First-principles data

LDA run on trigonal Mg₃Y₃PtPd₂ in No. 157, tin on the magnesium site, 1 in 9 finished: DOS within ~0.4 eV of E_F = 0.693 states/eV per atom
r²SCAN+rVV10 run on orthorhombic FeAl₃Si₂ in No. 60, arsenic on the silicon site, 1 in 8 finished: DOS within ~0.4 eV of E_F = 0.227 states/eV per atom